DFT results

When MoCl5 adsorbed on a full inhibitor layer of 1,2-ethanedithiol (bound by ethanedithiol → C2H5S2* + ½ H2; 3.4 per nm²) on clean W(110) surface (slab cell with a surface area of 1.48 nm²) is calculated with r²SCAN+rVV10 (remark: the adsorbed precursor is ionized, so this holds only at about one per cell), the shortest chlorine–hydrogen distance, from the molecule to an inhibitor is 2.51 angstrom, the z(Mo, precursor) − z(top heavy atom, undisturbed layer) is 2.0 angstrom and the q_Bader of the adsorbed molecule is -0.97 e.
We ran optB88-vdW//r²SCAN+rVV10 on the reaction Ru(EtCp)2 → C14H17Ru* + H* (by C-H scission; Ru(EtCp)2 = bis(ethylcyclopentadienyl)ruthenium) at a full inhibitor layer of (tert-butyl)(dimethylamino)dimethylsilane (bound by SiMe2(tBu)(NMe2) → SiC8H20N* + ½ H2; 1.9 per nm²) on clean Ru(0001) surface (slab cell with a surface area of 1.57 nm²) (remark: not checked against measurements; an unconfirmed saddle; the inhibitors move aside, over an unknown barrier) and found that its apparent barrier (transition state vs. separated reactants) is 1.18 eV, its barrier height measured from the adsorbed state is 2.24 eV and its change in transition-state energy due to the inhibitor (inhibited − uninhibited, most favorable site on each) is 2.86 eV.
We ran optB88-vdW//r²SCAN+rVV10 on the reaction O-H* + HfCp(NMe2)3 → O-Hf(C5H5)(NMe2)2* + HNMe2 (HfCp(NMe2)3 = (cyclopentadienyl)tris(dimethylamido)hafnium) at a full inhibitor layer of 1-octanethiol (bound by OctSH + OH* → C8H17S* + H2O; 4.2 per nm²), less one molecule per cell, on OH-terminated amorphous HfO₂ (6.7 OH nm⁻²) (slab cell with a surface area of 1.19 nm²) (remark: not checked against measurements; a surface atom is drawn up, over an unknown barrier; one patch of a glass that a learned potential made; the top may be a constrained point on the way into the layer) and found that its apparent barrier (transition state vs. separated reactants) is 0.94 eV and its change in transition-state energy due to the inhibitor (inhibited − uninhibited, most favorable site on each) is 2.67 eV.
We ran transition-state theory on rev-vdW-DF2//r²SCAN+rVV10 on the reaction O-H* + GaCl3 → O-GaCl2* + HCl at a full inhibitor layer of (dimethylamino)trimethylsilane (bound by SiMe3(NMe2) + H* → SiC3H9* + C2H7N; 2.8 per nm²), less one molecule per cell, on OH-terminated amorphous SiO₂ (4.1 OH nm⁻²) (1.45 nm² slab cell, gas phase at 10 Pa) (remark: not checked against measurements; one patch of a glass that a learned potential made; the slab has a lower form; with estimated vibrations) and found that its log10(r_net / s⁻¹) per site at 150 °C, competing reactions neglected is 0.1, its log10(r_net / s⁻¹) per site at 250 °C, competing reactions neglected is -0.1 and its log10(r_net / s⁻¹) per site at 350 °C, competing reactions neglected is -0.2.
We ran transition-state theory on rev-vdW-DF2//r²SCAN+rVV10 on Si(NCO)4 adsorbed on a full inhibitor layer of aniline (bound by aniline → C6H6N* + ½ H2; 5.4 per nm²), less one molecule per cell, on bare Cu(111) (1.48 nm² cell, gas at 10 Pa) (remark: not checked against measurements; with estimated vibrations) and found that its log10 θ_mol,eq (fractional, non-reactive) at 250 °C is -10.7.
We ran transition-state theory on optB88-vdW//r²SCAN+rVV10 on the reaction [C6H6N]* + InCp → C5H5* + [C6H6N]In (InCp = (cyclopentadienyl)indium) at a full inhibitor layer of aniline (bound by aniline → C6H6N* + ½ H2; 4.5 per nm²) on bare TiN(100) (1.78 nm² cell, gas at 10 Pa) (remark: not checked against measurements; from a constrained structure, not a true saddle; its electronic state is in doubt; the final products' energy is unknown; with estimated vibrations) and found that its log10(r_net / s⁻¹) per site at 150 °C, competing reactions neglected is -45.7, its log10(r_net / s⁻¹) per site at 250 °C, competing reactions neglected is -36.9 and its log10(r_net / s⁻¹) per site at 350 °C, competing reactions neglected is -30.9.
When the reaction Ru(PhEt)(Et-chd·H)* + H2 → Ru(Et-chd·H)(H2)* + PhEt (with further changes of bonds) on β-Si3N4(0001) with 6.0 OH and 6.0 NH per nm², carrying the product of O-H* + Ru(PhEt)(Et-chd) → O-Ru(PhEt)(Et-chd·H)* (1.50 nm² cell) is calculated with r²SCAN+rVV10 (remark: not checked against measurements; a lower path may exist; from a constrained structure, not a true saddle; the ligand could probably leave far faster unaided; the slab has a lower form), the barrier height measured from the adsorbed state is 1.00 eV and the apparent barrier (transition state vs. separated reactants) is 0.93 eV.
When MoCl5 adsorbed on a full inhibitor layer of 3-hexyne (bound by hexyne + H* → C6H11*; 2.7 per nm²), less one molecule per cell, on model native oxide of W: a-WO₃, 4.1 OH nm⁻² (slab cell with a surface area of 1.46 nm²) is calculated with transition-state theory on r²SCAN+rVV10 (remark: not checked against measurements; one patch of a glass that a learned potential made; with estimated vibrations), the Ea(molecular desorption, 400 °C) in the Arrhenius rate law is 0.85 eV, the log10 of the pre-exponential factor for molecular desorption in s⁻¹ at 400 °C is 18.1, the log10(k_des/s⁻¹) for molecular desorption at 250 °C is 9.9, the log10(k_des/s⁻¹) for molecular desorption at 400 °C is 11.8 and the log10(k_des/s⁻¹) for molecular desorption at 550 °C is 12.9.